Simulation summary

At the r2SCAN meta-GGA level, a Ga atom (bonded to 4 O; 3.79 Å from the defect) at an O vacancy holding one H (charge -1; as H on metal; the missing O was bonded to 1 In, 1 Ga and 1 Zn; nearest metals Ga at 1.4 Å, In at 1.7 Å, Zn at 2.2 Å, Zn at 3.3 Å and In at 3.5 Å) in amorphous InGaZnO₄ (remark: not checked against measurements; a learned potential made the glass; metals trap two of the electrons, and in HSE06 such forms are almost never as stable as charge +1; without the cell's charged background, about 0.2 eV higher per unit of positive charge; with the core hole its sign may differ) shows a ΔEB(Ga 1s, initial state) with respect to the pristine-film Ga average of -0.32 eV and a defect-induced initial-state shift in the Ga 1s binding energy of the same atom of -0.29 eV.